{"compound": "CrCo3 (0001)", "space_group": "P63/mmc", "system": "7.8 Å thick film", "method": "MACE-MPA-0 (machine-learned potential)", "surface energy [J/m²]": 2.3}
{"compound": "V3Al (1 1 0)", "space_group": "P4/mmm", "system": "10.8 Å thick film", "method": "hybrid DFT (HSE06)", "calculated electronic band gap [eV]": 0.0, "expt.": "bulk V3Al (phase not stated): band gap 0 eV (a metal, no gap)"}
{"compound": "HgZn3Se2Te2", "space_group": "P3m1", "system": "Bi_Se (next to 4 Zn), substitution level 1/8", "method": "DFT (PBEsol)", "energy of substitution [eV]": 2.2}
{"compound": "Zr2TiZn3", "space_group": "P4/mmm", "method": "HISS", "calculated electronic band gap [eV]": 0.0}
{"compound": "SrPtZn", "space_group": "Pnma", "system": "(010) surface, 6.7 Å film", "method": "hybrid DFT (HSE06)", "calculated electronic band gap [eV]": 0.0}
{"compound": "TaW2SnS8", "system": "P substituting for S (next to 3 W) in a sheet, 1 in 32", "method": "hybrid DFT (HSE06)", "work function φ [eV]": 6.0}
{"compound": "Al4GaP3As2 (0 1 0)", "space_group": "Cm", "system": "5.9 Å thick film", "method": "hybrid DFT (HSE06)", "nearest-neighbor distance averaged over all atoms [angstrom]": 2.359, "slab thickness between the outermost nuclei [angstrom]": 4.501, "minimum interatomic distance [angstrom]": 2.318}
{"compound": "MgAg2Cu", "space_group": "I-4m2", "system": "neutral V_Mg, 36-atom supercell, referenced to the pure elements", "method": "DFT (r2SCAN)", "defect formation enthalpy ΔH_f [eV]": 1.5}